Computed values

We ran r2SCAN on tetragonal Hf2Nb3Cu2 in I4/mmm and found that its atomic volume is 17.3 Å³/atom.

We ran r²SCAN+rVV10 on monoclinic NaBi3S5 in C2/m and found that its minimum optical vibrational frequency is -28 cm⁻¹ and its frequency of the highest optical mode at the Γ point (LO–TO splitting included) is 278 cm⁻¹.

We ran r2SCAN on orthorhombic Bi24V2O41(100) in P222 and found that its E_surf is 0.67 J m-2.

We ran r2SCAN on monoclinic GaP in Cm and found that its density is 3.98 g cm⁻³, its decomposition energy (negative if stable) is 153 meV/atom and its cohesion energy is 3.48 eV atom⁻¹. In experiments on GaP (F-43m), the cohesive energy is 3.56 eV per atom (bulk 3D crystal). In experiments on GaP (zinc blende, F-43m), the density is 4.138 g/cm³.

When monoclinic Hf4WO11 in C2 (temperature: 300) is calculated with HSE06, the lattice thermal conductivity (LTC) along the highest-LTC direction, HSE06-BTE, 300 K is 9.83 W/(m·K), the directionally averaged lattice thermal conductivity κL of the isotopically pure crystal at 300 K from the HSE06 phonon BTE is 6.43 W/(m·K), the four-phonon scattering fraction for heat-carrying phonons at 300 K (BTE, HSE06) is 7.3 %, the Λ50 at 300 K (phonon BTE, HSE06) is 36.3 nm, the aa component of the lattice thermal conductivity tensor at 300 K (phonon Boltzmann equation, DFT-HSE06) is 4.34 W/(m·K) and the lattice thermal conductivity κb at 300 K from HSE06 BTE calculations is 9.83 W/(m·K).

We ran r²SCAN+rVV10 on β-Mg3As2 in P-3m1 and found that its shear modulus is 28 GPa and its Young's modulus (Y) is 72 GPa.

When trigonal Ge3Te2Se(0001) in P3m1 is calculated with r²SCAN+rVV10 (remark: may be polar), the E_surf is 0.38 J m-2.

When triclinic Li5Ta3O10 in P-1 is calculated with r2SCAN, the density is 6.37 g cm⁻³, the decomposition energy (negative if stable) is 40 meV/atom and the cohesion energy is 6.14 eV atom⁻¹.

We ran r²SCAN+rVV10 on trigonal Ca2MgTe3 in P-3m1 and found that its magnetic moment per atom is 0.00 μB per atom.

We ran r2SCAN on Cs3Sc(BO3)2 in P21/c and found that its magnetic moment per atom is 0.00 μB per atom.

When rhombohedral Li2Pb2Te3 in R-3m is calculated with HSE06+D3, the magnetic moment per atom is 0.00 μB per atom.

We ran r2SCAN on orthorhombic La3Cu9Zn2 in Immm and found that its magnetic moment per atom is 0.00 μB per atom.

When the (21-30) surface of Li2MgGa4 in P63/mmc is calculated with r2SCAN, the WF is 3.69 eV.

When orthorhombic LaAsSe in Pnma is calculated with r2SCAN, the density is 6.27 g cm⁻³, the decomposition energy (negative if stable) is 15 meV/atom, the cohesion energy is 4.89 eV atom⁻¹ and the DOS at the Fermi level is 0.00 per eV per atom.

When hexagonal CoBO3 in P6322 is calculated with HSE06, the computed minimum vertical gap between the valence and conduction bands is 3.19 eV.

We ran r²SCAN+D4 on triclinic CuGaCOCl4 in P-1 and found that its E_f is -1.04 eV atom⁻¹.

When tetragonal YRh4B4 in P42/n is calculated with anisotropic Eliashberg theory in r²SCAN, the anisotropic Eliashberg Tc with the r2SCAN functional (incl. SOC correction, if any) is 0.0 K.

When tetragonal HfTiNb3Tc in P4mm is calculated with PBEsol, the magnetic moment per atom is 0.00 μB per atom.

We ran r²SCAN+rVV10 on tetragonal Mg2Pd2GeTe(102) in P-4m2 (remark: perhaps lowered by a distortion) and found that its E_surf is 0.95 J m-2.

We ran r²SCAN+U with independent particles and r²SCAN+U's gap, at long wavelengths on monoclinic FeGaRh2O6 in Pc and found that its independent-particle birefringence Δn in the long-wavelength limit is 0.047 and its long-wavelength refractive index (IPA) is 2.96.

We ran r2SCAN on tetragonal Mn3Fe2N3 in I4/mmm and found that its E_f is -0.40 eV atom⁻¹.

When triclinic (Se4S2)(Se6)2 in P-1 is calculated with HSE06, the computed minimum vertical gap between the valence and conduction bands is 2.55 eV.

When AgAuGa2Te4 in I-4 is calculated with r²SCAN+rVV10, the E_f is -0.26 eV atom⁻¹.

We ran r2SCAN on Na4Pd2O in I4/mmm and found that its E_f is -0.55 eV atom⁻¹.